DFT results

bare Ru(0001) surface, reaction Ru(tmm)(CO)3 → Ru(tmm)(CO)2* + CO* (Ru(tmm)(CO)3 = tricarbonyl(trimethylenemethane)ruthenium) at a full inhibitor layer of hexanethiol (bound by HexSH → C6H13S* + ½ H2; 5.7 per nm²), less one molecule per cell,, 1.57 nm² cell / r2SCAN+rVV10 (remark: the inhibitors move aside, over an unknown barrier) / Bader charge of the reacting C atom at the transition state 0.58 e
bare W(110) surface, reaction Ru(tmm)(CO)3 → C7H5O3Ru* + H* (by C-H scission; Ru(tmm)(CO)3 = tricarbonyl(trimethylenemethane)ruthenium) at a full inhibitor layer of 3-hexyne (bound by hexyne → C6H9* + ½ H2; 3.4 per nm²), less one molecule per cell,, 1.48 nm² cell / r2SCAN+rVV10 / Bader charge of the reacting C atom at the transition state -0.67 e / Bader charge of the reacting H atom at the transition state -0.11 e
bare Cu(111), reaction Hf(OiPr)4 → C12H27HfO4* + H* (by C-H scission; Hf(OiPr)4 = tetraisopropoxohafnium) at a full inhibitor layer of acetylacetone (enol) (bound by Hacac → C5H7O2* + ½ H2; 2.7 per nm²), 1.48 nm² cell / r2SCAN+rVV10 (remark: an unconfirmed saddle; the inhibitors move aside, over an unknown barrier) / Bader charge of the reacting C atom at the transition state 0.82 e / Bader charge of the reacting H atom at the transition state -0.26 e